r2SCAN+rVV10 gives the etch step Cl(g) → Cl (on the site's own Si), with the surface's Si-Si (the named bond) parted (the first reaction of Cl• near the Si-Si back bond of (*Si)2SiCl2; once the site has reacted with 1 HCl) on H-terminated Si(111) with one H per top-layer Si atom (cell area 1.15 nm²) (remark: its electronic state is in doubt; the etchant has already bound at the start; the saddle may be that of another motion; without the halogen atom's spin-orbit coupling) a zero-point energy correction to the transition-state energy, relative to the separated reactants of 0.01 eV.

r2SCAN+rVV10//rev-vdW-DF2 predicts that the step in which adsorbed NH3 and adsorbed O react to give adsorbed NH2 and adsorbed OH on Co/Si-terminated CoSi(100) (remark: not checked against measurements; the energy of spin polarization is rev-vdW-DF2's; the slab's lower magnetic state isn't used) has an energy of reaction with all species adsorbed separately of -0.19 eV.

optB88-vdW//rev-vdW-DF2 predicts that PH3 on Rh(111) (remark: the same calculation in rev-vdW-DF2 missed its lab check on binding energies) has a Gibbs free energy change on adsorption (harmonic) at 200 °C and 10 Pa of -0.54 eV, a Gibbs free energy change on adsorption (harmonic) at 300 °C and 10 Pa of -0.32 eV and a Gibbs free energy change on adsorption (harmonic) at 400 °C and 10 Pa of -0.10 eV.

RPBE ΔSCF on r2SCAN+rVV10 geometries predicts that an O atom (bonded to 3 Si of the surface) of reacted O3 (split into 2 × O (on Si) and O (on Co and Si)) on adsorbate-free (111) surface of CoSi2 with Si/Co/Si as its top three atomic layers (surface concentration Γ = 0.91 nm⁻²) (remark: not checked against measurements; other products may be lower) has a core-level O 1s binding-energy shift (relative to O bonded to 2 O in gaseous O3, after adding the adsorbate-free surface's work function) of -10.73 eV.